Simulation summary

compound  system  functional  remark  C 1s binding energy shift with respect to C bonded to 3 H and O in gaseous PhSi(OMe)3 [eV]
hydroxylated α-cristobalite SiO2(101) (single silanols, 4.9 OH/nm²)  C atom (in C3H9O3Si; bonded to 3 H and O; one of 3 alike) of the adsorbed product of the step O-H* + SiPh(OMe)3 → O-Si(OMe)3* + C6H6, adsorption density 0.61 nm⁻²  HSE06 ΔSCF on r²SCAN+rVV10 geometries  not checked against measurements; the product may have lower forms  0.29